DFT results

| Crystal | Space group | Case | experiment | Functional | Remark | Result |
|---|---|---|---|---|---|---|
| PtCo3Rh2Al6 | Amm2 | - | - | PET-OMat-S (machine-learned potential) | - | v$_{t}$ (polycrystal) 2.609 km s⁻¹; θ$_{D}$^el 373.3 K |
| LiInW2O8 | C2/c | Na substituting for Li, 1 in 4 | - | HSE06 hybrid DFT | doubtful: it includes the strain energy of another functional's geometry | substitution energy E$_{sub}$ 0.40 eV |
| Nb$_{2}$Ru$_{3}$Al | P4/mmm, no. 123 | neutral vacancy on the Ru sublattice (VRu) (8-fold site), 24-site supercell | - | r2SCAN+D3(BJ)-ATM+SOC | - | near-Fermi-level density of states (DOS, window half-width ≈ 0.4 eV) 0.490 states/eV per atom |
| MnNi$_{5}$Sb | P4/mmm, no. 123 | - | - | PBEsol+DMFT | - | largest local d moment surviving at long times in the paramagnet 3.497 μB; maximum short-time (τ = 0) d-shell moment 3.663 μB |
| Sr$_{2}$In$_{2}$O$_{5}$ (100) | C2/m, no. 12 | 9.6 Å thick layer | - | HSE06 hybrid DFT | - | ionization potential 4.66 eV |
| Nb$_{2}$WTiC$_{4}$ | R3m, no. 160 | - | - | DFT (PBEsol) | - | enthalpy of formation -0.55 eV per atom |
| TaVAl$_{6}$ | P4/mmm, no. 123 | Ge-for-Al substitution (Ge$_{\mathrm{Al}}$) (next to 8 Al and 4 V), 8.33% Ge substitution | - | M06-SX | - | near-Fermi-level density of states (DOS, window half-width ≈ 0.4 eV) 0.175 states/eV per atom |
| Sr$_{2}$PdAg$_{3}$Zn$_{4}$ | P$\bar{4}$m2, no. 115 | - | - | r2SCAN meta-GGA | - | enthalpy of formation -0.29 eV per atom |
| Au$_{6}$Cu$_{5}$ | Immm, no. 71 | Ag-for-Au substitution (AgAu) (next to 5 Au and 6 Cu), 1 in every 18 substituted | - | r2SCAN+SOC | doubtful: the cells may differ in a second way, such as a distortion that only some of them made, so their differences needn't come from the stated change | near-Fermi-level density of states (DOS, window half-width ≈ 0.4 eV) 0.291 states/eV per atom |
| Ba3TaSn2O9 | P2/m | - | - | r2SCAN meta-GGA | doubtful: the average over energy may be far from the value at the Fermi level itself, and can even change the other way | near-Fermi-level density of states (DOS, window half-width ≈ 0.4 eV) 0.129 states/eV per atom |
| β-cristobalite SiO2 | I-42d | - | SiO2 (amorphous, fused silica): band gap = 9.0 eV (298 K) | RS-DDH | - | calculated E$_{gap}$ 10.19 eV |
| ScRh$_{3}$B$_{2}$ | P6/mmm, no. 191 | - | - | r2SCAN meta-GGA | - | lattice parameter along the a axis 5.349 Å; unit-cell parameter c 3.047 Å |
| GaGeO$_{3}$ | P$\bar{3}$1m, no. 162 | - | - | PBEsol+D3 | doubtful: it includes the strain energy of another functional's geometry | enthalpy of formation -1.74 eV per atom |
| Hf$_{3}$Mn$_{2}$Pd (110) | P4/mmm, no. 123 | 9.0 Å thick layer | - | r2SCAN meta-GGA | doubtful: the cells may differ in a second way, such as a distortion that only some of them made, so their differences needn't come from the stated change | magnetic moment 0.84 μB/atom |
| YNi$_{4}$Zn$_{8}$ | C2/m, no. 12 | neutral N interstitial (N$_{\mathrm{i}}$), 26-site supercell | - | r2SCAN meta-GGA | - | maximum host-atom displacement 0.183 Å |
| AuAsTe | C2/m | (001) surface, 6.6 Å film | - | HSE12 | - | calculated E$_{gap}$ 0.92 eV |